Calculated properties

a-HfO2 (6.7 F/nm²), Cl atom (bonded to 2 Hf of the surface) of reacted SiCl4 (split into Cl3Si (on O) and Cl (on Hf)), coverage 0.84 per nm² / HSE06 ΔSCF on r²SCAN+rVV10 geometries (remark: its lab check passed, but had no case like this; one small patch, and a learned potential made the glass; the surface is metastable, as it has a lower form; other products may be lower) / Cl 2p3/2 BE (vs. E_vac of the adsorbate-free surface, one-point calibration to experiment): 203.92 eV